DFT results

Task: estimate the r²SCAN result for TaTiMg6Li3O12 (No. 22).
Answer: density ρ 4.42 g/cm3 and E_coh 5.58 eV per atom

Task: estimate the r²SCAN result for AlCu5 (No. 189).
Answer: density ρ 8.06 g/cm3, energy above the lowest-energy combination of other phases -1 meV per atom, E_coh 3.98 eV per atom and D(EF) 0.27 per eV per atom

Task: estimate the r²SCAN result for Sr7Ag24LiF48 (No. 35).
Answer: density ρ 5.13 g/cm3, energy above the lowest-energy combination of other phases 63 meV per atom and E_coh 3.59 eV per atom

Q: What does r²SCAN give for SrNbO3 (Cmcm)?
A: The density ρ is 5.73 g/cm3, the energy above the lowest-energy combination of other phases is 26 meV per atom, the E_coh is 6.42 eV per atom and the D(EF) is 0.22 per eV per atom.

Q: What does r²SCAN give for MoTeO6 (No. 148)?
A: The density ρ is 5.50 g/cm3, the energy above the lowest-energy combination of other phases is 56 meV per atom and the E_coh is 4.56 eV per atom.

Task: estimate the r²SCAN result for PdHf7O16 (P1).
Answer: density ρ 9.71 g/cm3, energy above the lowest-energy combination of other phases 38 meV per atom and E_coh 7.27 eV per atom

Task: estimate the r²SCAN result for BeW4B4 (No. 63).
Answer: density ρ 14.58 g/cm3, E_coh 7.03 eV per atom and D(EF) 0.30 per eV per atom

Q: What does r²SCAN give for Al2Zn4AgLiO8 (No. 7)?
A: The density ρ is 4.99 g/cm3, the energy above the lowest-energy combination of other phases is 62 meV per atom and the E_coh is 4.56 eV per atom.